{"compound": "beta-NaCaAlF6", "method": "HSE", "high-frequency dielectric constant": 1.87, "optical index n": 1.37, "Δn": 0.002, "sub-gap reflectivity R": 0.024, "clamped-ion polarisability [Å³ per formula unit]": 6.22}
{"compound": "S3 Se1 W2", "space_group": "P-6m2", "method": "r2SCAN + spin-orbit coupling", "remark": "The undoped crystal's own electrons and holes change the coefficient by 10 μV/K or more up to 10¹⁸ per cm³ at 900 K, and the second set's often at heavier doping and lower temperature too. Those values hang on the gap, and on giving electrons and holes the same relaxation time. r2SCAN usually makes a gap too narrow. HSE06 gives these bands a gap of 1.14 eV", "Seebeck coefficient S (undoped, DOS scattering, 600 K) [uV/K]": 454, "Seebeck coefficient S (undoped, DOS scattering, 900 K) [uV/K]": 310}
{"compound": "As4 Mg1 Rh6", "space_group": "P-6m2", "method": "r²SCAN", "ħω_ph at 50% of cumulative ρ(77 K) [meV]": 13}
{"compound": "BaGdCuSe3", "space_group": "Cmcm", "method": "r2SCAN+rVV10 and PBEsol", "high-frequency dielectric constant": 8.06, "lattice contribution to the static dielectric constant": 7.44, "optical index n": 2.84, "Δn": 0.238, "sub-gap reflectivity R": 0.229, "clamped-ion polarisability [Å³ per formula unit]": 25.9}
{"compound": "Al1 In1 Mg1 Te4", "space_group": "I-4", "method": "r2SCAN+rVV10", "root-mean-square displacement of Mg along one axis at 298 K [Å]": 0.136, "root-mean-square displacement of In along one axis at 298 K [Å]": 0.128, "root-mean-square displacement of Al along one axis at 298 K [Å]": 0.118, "root-mean-square displacement of Te along one axis at 298 K [Å]": 0.122}
{"compound": "S4 Sn1 Y2", "space_group": "C2/m", "method": "r2SCAN+rVV10 and r2SCAN", "valence-band Fröhlich constant": 2.10, "binding energy of the hole polaron [meV]": 61, "hole effective mass including the polaron correction [mₑ]": 0.96, "average LO phonon energy [meV]": 29}
{"compound": "C7H6N4S", "space_group": "P-1", "method": "r2SCAN+rVV10", "average vibrational frequency of the carbon atoms [cm-1]": 839, "average vibrational frequency of the hydrogen atoms [cm-1]": 1636, "average vibrational frequency of the nitrogen atoms [cm-1]": 660, "average vibrational frequency of the sulfur atoms [cm-1]": 337}
{"compound": "wurtzite beryllium monoxide", "space_group": "P63mc", "method": "r²SCAN", "root-mean-square displacement of Be along one axis at 298 K [Å]": 0.063, "root-mean-square displacement of O along one axis at 298 K [Å]": 0.055}